Compound; Symmetry; System; Theory; Remark; Result
ScPS4; P-1; at 600 K; r2SCAN+rVV10; -; "κ-weighted median phonon group velocity for transport along the least conductive direction 1.5 km/s; median τph (heat carriers, lowest-κ direction) 11 ps"
FeOCl-type ZrNI; -; holes in the valence band; HSE06 with spin–orbit coupling; -; "S (300 K, doping 1e+18 cm⁻³) 427 uV/K; S (300 K, doping 1e+19 cm⁻³) 236 uV/K; S (300 K, doping 1e+20 cm⁻³) 91 uV/K; S (300 K, doping 1e+21 cm⁻³) 66 uV/K"
PdSeO3; C2/m; -; r2SCAN+rVV10; -; "E_hull 7 meV per atom; cohesion energy 3.84 eV per atom; mass density 5.34 g/cm3"
Ba2PdPtIn4; Amm2; -; PBEsol with spin–orbit coupling; -; bulk resistivity at room temperature 29.0 μΩ cm
gamma-Cu3Sn; Fm-3m; Sn 3d core level, reference: white tin, in space group 141; DFT (r2SCAN); -; "Fermi-referenced EB 485.27 eV; XPS chemical shift 0.37 eV; initial-state term of the binding energy shift ΔEB 0.26 eV; relaxation contribution to the binding energy shift 0.11 eV"
tetragonal MgH2; -; temp. 300 K; DFT (r2SCAN); -; "median free path ℓ of the phonons that carry heat 40 nm; median vg (heat carriers) 4.8 km/s; κ-weighted median phonon relaxation time 8.4 ps"
Ba3ScIrO6; R-3c; temp. 300 K; DFT (r2SCAN); -; "grain-interior phonon thermal conductivity parallel to a at 100 nm grain size 3.2 W/m·K; lattice contribution to the thermal conductivity along b within one grain of size 100 nm 3.2 W/m·K; c-axis lattice thermal conductivity of a single 100 nm grain 6.8 W/m·K"
α-Si3N4; P31c; at 600 K; DFT (r2SCAN); -; "κ_lat 57 W/m·K; isotope-pure lattice thermal conductivity (LTC) 58 W/m·K; κph with boundary scattering for 100 nm grains 22 W/m·K; phononic thermal diffusivity 18 mm²/s; isochoric volumetric heat capacity 3.23 MJ/(m³ K); heat-capacity-weighted phonon–phonon linewidth in per cent of frequency 0.48"
Pb5Zr3Ti2O15; Cmm2; holes in the valence band; r2SCAN with spin–orbit coupling; -; "S (600 K, doping 1e+18 cm⁻³) 584 uV/K; S (600 K, doping 1e+19 cm⁻³) 387 uV/K; S (600 K, doping 1e+20 cm⁻³) 199 uV/K; S (600 K, doping 1e+21 cm⁻³) 62 uV/K"
Sr2BiInO6; P21/c; temp. 300 K; DFT (r2SCAN); -; "grain-interior phonon thermal conductivity parallel to a at 100 nm grain size 2.5 W/m·K; lattice contribution to the thermal conductivity along b within one grain of size 100 nm 2.4 W/m·K; c-axis lattice thermal conductivity of a single 100 nm grain 2.6 W/m·K"
SrGe2O5; P-1; holes in the valence band; HSE06 with spin–orbit coupling; -; "S (900 K, doping 1e+18 cm⁻³) 804 uV/K; S (900 K, doping 1e+19 cm⁻³) 605 uV/K; S (900 K, doping 1e+20 cm⁻³) 407 uV/K; S (900 K, doping 1e+21 cm⁻³) 207 uV/K"
Ge2TeS2; Cc; electrons in the conduction band; r2SCAN with spin–orbit coupling; -; "S (900 K, doping 1e+18 cm⁻³) -724 uV/K; S (900 K, doping 1e+19 cm⁻³) -531 uV/K; S (900 K, doping 1e+20 cm⁻³) -335 uV/K; S (900 K, doping 1e+21 cm⁻³) -146 uV/K"
HgGeSe; P3m1; -; HSE06 with spin–orbit coupling; -; "σ/τ (undoped, 300 K) 0.077 ×10¹⁸ per Ω m s; σ/τ (undoped, 600 K) 1.3 ×10¹⁸ per Ω m s; σ/τ (undoped, 900 K) 4.2 ×10¹⁸ per Ω m s"
TlErP2Se6; P21; -; r2SCAN+rVV10; -; "F_vib(50 K) 31 meV per atom; F_vib(100 K) 25 meV per atom; F_vib(200 K) 0.0 meV per atom; F_vib(298 K) -35 meV per atom; F_vib(600 K) -183 meV per atom; F_vib(1000 K) -440 meV per atom"
SrAuScSe3; P21/m; -; r2SCAN with spin–orbit coupling; The undoped crystal's own electrons and holes change the coefficient by 10 μV/K or more up to 10¹⁹ per cm³ at 300 K, up to 10²⁰ at 600 K and up to 10²⁰ at 900 K, and the second set's often at heavier doping and lower temperature too. Those values, of which some even have their sign reversed, hang on the gap, and on giving electrons and holes the same relaxation time. r2SCAN usually makes a gap too narrow. HSE06 gives these bands a gap of 0.50 eV; "intrinsic thermopower along the third most conductive direction at 300 K -10 uV/K; intrinsic thermopower along the third most conductive direction at 600 K 23 uV/K; intrinsic thermopower along the third most conductive direction at 900 K 8 uV/K"
DyCuSn; P63mc; -; r2SCAN with spin–orbit coupling; The undoped crystal's own electrons and holes change the coefficient by 10 μV/K or more up to 10²⁰ per cm³ at 300 K, up to 10²⁰ at 600 K and up to 10²¹ at 900 K, and the second set's often at heavier doping and lower temperature too. Those values, of which some even have their sign reversed, hang on the overlap, and on giving electrons and holes the same relaxation time. r2SCAN can close a real gap. In the DFT code and without spin-orbit coupling, HSE06 gives these bands no gap; "intrinsic thermopower at 300 K -13 uV/K; intrinsic thermopower at 600 K -24 uV/K; intrinsic thermopower at 900 K -31 uV/K"